{"compound": "ruthenium", "space_group": "P63/mmc, #194", "system": "iodine atoms randomly occupying ruthenium lattice sites, c = 6.2/100 per lattice site", "method": "DFT-PBEsol", "typical distance from I to the nearest I [Å]": 3.67, "typical distance from I to the nearest Ru [Å]": 2.65, "typical distance from Ru to the nearest Ru [Å]": 2.59}